Computed values

At the DFT (PBEsol) level, CsClF6 (space group R-3) shows a calculated band gap of 3.46 eV.
At the sX-LDA level, orthorhombic LiSrAs(010) surface (space group Pnma, orthorhombic) (11.2 Å slab) shows an ionization potential of 3.35 eV.
According to DFT (r2SCAN), hexagonal Fe3Pt(0001) surface (space group P63/mmc, hexagonal) (10.6 Å slab) has a magnetic moment of 2.33 μB/atom.
At the DFT (r2SCAN) level, triclinic La6AsP2Te3 (space group P-1, triclinic) shows a density of states within about 0.4 eV of the Fermi level of 0.411 states/eV per atom.
According to DFT (LDA), Na substituting for Ge in GeS2 (space group I-42d) (1 in 10) has a net spin moment of the cell of 0.999 μB and a largest spin moment on one atom of 0.290 μB.
According to DFT (r2SCAN), the (100) surface of Y2ZrAs3 (space group I4/mmm) (8.0 Å film) has a surface energy of 1.36 J/m2.
At the BLYP level, Ca2ZnGa4Al3 (space group C222) shows a density of states within about 0.4 eV of the Fermi level of 0.229 states/eV per atom.
At the MS1 level, Hf5NiSb3 (space group P63/mcm) shows a density of states within about 0.4 eV of the Fermi level of 0.614 states/eV per atom.